Computed values

Formula  Symmetry  Method  Result
Li8ThTe6  R-3  r2SCAN+rVV10  ρ 4.58 g/cm^3; E_compound − E_competing phases 12 meV atom⁻¹; E_coh 3.50 eV per atom
Ir4Sn5  P-4c2  r²SCAN  ρ 12.57 g/cm^3; E_compound − E_competing phases 49 meV atom⁻¹; E_coh 5.20 eV per atom; DOS at EF 0.05 per eV per atom
Bi₄NiPd₈Te₆  P3m1  r²SCAN  ρ 9.80 g/cm^3; E_coh 3.48 eV per atom; DOS at EF 0.451 per eV per atom
Al₈CO₄N₄  P6₃mc  r²SCAN  ρ 3.34 g/cm^3; E_compound − E_competing phases 150 meV atom⁻¹; E_coh 5.89 eV per atom; DOS at EF 0.04 per eV per atom
Ag₁₄Sb₁₂O₃₇  Imm2  r²SCAN  ρ 7.14 g/cm^3; E_compound − E_competing phases 36 meV atom⁻¹; E_coh 3.86 eV per atom; DOS at EF 0.07 per eV per atom
Fe₂TaAl  I4/mmm  r²SCAN  ρ 10.51 g/cm^3; E_compound − E_competing phases 18 meV atom⁻¹; E_coh 5.49 eV per atom
Ti₃Cd₂B₄  P-3m1  r²SCAN  ρ 6.22 g/cm^3; E_compound − E_competing phases 18 meV atom⁻¹; E_coh 5.30 eV per atom; DOS at EF 0.23 per eV per atom
Hf2(CN2)N2  Immm  r²SCAN  ρ 6.86 g/cm^3; E_coh 6.97 eV per atom